{"formula": "NpI3", "sg": "Cmcm", "xc": "r²SCAN+rVV10", "formation energy [eV/atom]": -1.43, "measured": "formation enthalpy -1.3 eV/atom (298 K)"}
{"formula": "cobalt(II,III) oxide (Co3O4)", "sg": "Fd-3m", "xc": "PBEsol+U", "static dielectric constant": 11.1}
{"formula": "CaCu2O4", "sg": "Pmna", "case": "at 300 K", "xc": "r²SCAN", "cubic forces at classical thermal displacements percent of harmonic": 16, "four phonon percent of heat carrying phonons scattering": 4, "tunnelling percent of conductivity": 3}
{"formula": "YRh2Ge2", "sg": "I4/mmm", "xc": "r²SCAN", "phonon energy below which half of the resistivity at 77 K lies [meV]": 14}
{"formula": "Na6MnO4", "sg": "P63mc", "xc": "r²SCAN+U", "mean on site force constant (Na) [N/m]": 62, "mean on site force constant (Mn) [N/m]": 199, "mean on site force constant (O) [N/m]": 107}
{"formula": "Sr3EuCl8", "sg": "I4/mmm", "xc": "r²SCAN+rVV10", "mean phonon frequency (Sr) [cm-1]": 109, "mean phonon frequency (Eu) [cm-1]": 79, "mean phonon frequency (Cl) [cm-1]": 156}
{"formula": "BaGe7P12", "sg": "R-3", "case": "at 600 K", "xc": "r²SCAN", "frequency below which heat is carried (50%) [cm-1]": 54, "frequency below which heat is carried (90%) [cm-1]": 136}
{"formula": "PdAlCr4S8", "sg": "I-4m2", "case": "at 300 K", "xc": "r²SCAN", "lattice thermal conductivity [W/(m K)]": 9.1, "isotopically pure lattice thermal conductivity [W/(m K)]": 9.3, "lattice thermal conductivity in 100 nm grains [W/(m K)]": 4.4, "lattice thermal diffusivity [mm²/s]": 4.5, "isochoric heat capacity [MJ/(m³ K)]": 2.03, "heat capacity weighted anharmonic linewidth percent of frequency": 0.65}